DFT results

Crystal & Space group & Case & Functional & Remark & Isotropic ¹⁷O hyperfine coupling a [MHz] & Axial ¹⁷O hyperfine coupling b (A∥ = a + 2b) [MHz] \\
\hline
quartz (SiO$_2$) & P3$_2$21 & $\mathrm{V_{O}}$, charge +1, spin 1/2, about C1 symmetry, nucleus: O with 2 Si at 1.61 to 1.62 Å, 1.62 Å from the atom with the most spin, the 3rd highest in isotropic coupling's size of 3 such & r2SCAN on HSE06 geometries & this charge is never the stable one; in a test radical the isotropic part was over 25% off the all-electron value & -57.3 & -13.0 \\
baddeleyite-type HfO$_2$ & - & $\mathrm{Y_{Hf}}$, charge 0, spin 1/2, about C1 symmetry, nucleus: O with 3 Hf at 2.04 to 2.16 Å, 2.74 Å from the atom with the most spin & r2SCAN on HSE06 geometries & a lower, rearranged state exists; in a test radical the isotropic part was over 25% off the all-electron value & -14.7 & -14.1 \\